Compound & Symmetry & Method & Result & lab value \\
\hline
Heusler Co2MnGa & Fm-3m & PBEsol & average DOS within approximately ±0.2 eV of the Fermi level 0.543 states/eV per atom; ⟨v$_{F}$⟩ 1.920 10⁵ m/s; spin polarization near the Fermi level 76.17 %; max. atomic spin moment m$_{s}$ 2.659 Bohr magnetons; polarization-averaged intraband plasma energy 2.158 eV; bulk resistivity × MFP, directional mean 26.03 10⁻¹⁶ Ω m² & ordered moment 3 μB (L21, for Mn) \\
TlBiCr$_{2}$O$_{6}$ & Pmm2 & HSE06 & max. atomic spin moment m$_{s}$ 2.112 Bohr magnetons & - \\
Zn$_{8}$S$_{2}$Se$_{3}$Te$_{3}$ & Pm & PET-MAD-S 1.6 (machine-learned potential) & V/N 24.0 Å^3/atom & - \\
PtInAl & F-43m & PET-OMat-S (machine-learned potential) & bulk modulus B$_{0}$ 108 GPa & - \\